## K2HfSi3O9 in P63/m
HSE06, of the electrons alone, at long wavelengths results
birefringence magnitude: 0.032
real part of the refractive index: 1.607

## Cu₂Al₂Te₃S in C2
r2SCAN, of the electrons alone, at long wavelengths results
birefringence magnitude: 0.015
real part of the refractive index: 2.840

## wurtzite aluminum nitride
r2SCAN, of the electrons alone, at long wavelengths results
birefringence magnitude: 0.047
real part of the refractive index: 2.050
measured: refractive index 2.2

## CuV2O6 in P-1
HSE06, on the structure from r2SCAN, of the electrons alone, at long wavelengths results
birefringence magnitude: 0.151
real part of the refractive index: 2.118

## InAsO₃ in Pnma
PBE0, of the electrons alone, at long wavelengths results
birefringence magnitude: 0.069
real part of the refractive index: 2.095

## Ba2V2O7 in P-1
r2SCAN, of the electrons alone, at long wavelengths results
birefringence magnitude: 0.055
real part of the refractive index: 1.847

## cubic double perovskite strontium aluminum tantalate
r2SCANh, of the electrons alone, at long wavelengths results
birefringence magnitude: 0.000
real part of the refractive index: 1.967

## Ca₂LaRuO₆ in Pc
HSE06, on the structure from r2SCAN, of the electrons alone, at long wavelengths results
birefringence magnitude: 0.047
real part of the refractive index: 2.162